{"formula": "Au₂S₃Si", "sg": "Fmmm, no. 69", "case": "(010) facet", "xc": "r2SCAN+rVV10", "surface energy [J/m²]": 0.14}
{"formula": "D022 VAl3", "sg": "I4/mmm", "case": "(110) surface", "xc": "r2SCAN+rVV10", "surface energy [J/m²]": 2.17}
{"formula": "MgRh2Ga", "sg": "P63/mmc", "case": "(11-20) surface", "xc": "r2SCAN", "surface energy [J/m²]": 1.45}
{"formula": "Cu₃HfO₁₂Ta₃", "sg": "R3̄, no. 148", "case": "(404̄1) facet", "xc": "r2SCAN", "remark": "perhaps lowered by a distortion", "surface energy [J/m²]": 0.10}
{"formula": "Ag3Ge5P6", "sg": "I-43m", "case": "(111) surface", "xc": "r2SCAN", "remark": "may be polar", "surface energy [J/m²]": 0.91}
{"formula": "Ca2In2O5", "sg": "Pnma", "case": "(110) surface", "xc": "r2SCAN", "surface energy [J/m²]": 1.36}
{"formula": "Lu2AgZn", "sg": "Fm-3m", "case": "(110) surface", "xc": "r2SCAN", "surface energy [J/m²]": 1.24}
{"formula": "HgAl2S4", "sg": "I-4", "case": "(101) surface", "xc": "r2SCAN", "surface energy [J/m²]": 0.56}
{"formula": "ClI₂La", "sg": "I4/m, no. 87", "case": "(310) facet", "xc": "r2SCAN+rVV10", "surface energy [J/m²]": 0.25}
{"formula": "CoTc₃", "sg": "P6₃/mmc, no. 194", "case": "(202̄1) facet", "xc": "r2SCAN", "surface energy [J/m²]": 3.01}
{"formula": "CSi₃V₂Zr₃", "sg": "P6₃/mcm, no. 193", "case": "(112̄0) facet", "xc": "PBEsol", "surface energy [J/m²]": 2.44}
{"formula": "As₈Pt₉", "sg": "Fm3̄m, no. 225", "case": "(110) facet", "xc": "r2SCAN+rVV10", "surface energy [J/m²]": 1.19}
{"formula": "Mg₂S₂Se₆Sn₃", "sg": "P2₁3, no. 198", "case": "(111) facet", "xc": "r2SCAN+rVV10", "surface energy [J/m²]": 0.43}
{"formula": "Al₃C₃Dy", "sg": "Pbca, no. 61", "case": "(001) facet", "xc": "r2SCAN+rVV10", "surface energy [J/m²]": 2.34}
{"formula": "ordered Ge₀.₂₅Si₀.₇₅C", "sg": "P6₃mc, no. 186", "case": "(101̄0) facet", "xc": "r2SCAN+rVV10", "remark": "may be polar", "surface energy [J/m²]": 3.23}
{"formula": "Al₁₃Mo₅", "sg": "C2/m, no. 12", "case": "(115) facet", "xc": "r2SCAN", "surface energy [J/m²]": 1.73}